MgIr4Al3 (space group P4/mmm, tetragonal); r2SCAN; mean atomic volume: 13.6 Å3/atom
TlAgFe2Br8 (space group C2/m, monoclinic); r2SCAN+U+rVV10; mean atomic volume: 32.1 Å3/atom
HfZr2Zn (space group P4/mmm, tetragonal); r2SCAN; mean atomic volume: 20.8 Å3/atom
Ca2Pd3Bi5 (space group Cmc2_1, orthorhombic); r2SCAN+rVV10; mean atomic volume: 24.8 Å3/atom